Calculated properties

Formula	System	Method	Empty surface states below conduction bottom [eV]	Tensile surface stress averaged over directions [N/m]
orthorhombic distrontium silicide(001)	Sr termination above Si	r²SCAN	0.28	0.0
zavaritskite (bismuthyl fluoride)	(101) face, Bi termination above O	r²SCAN	0.52	0.2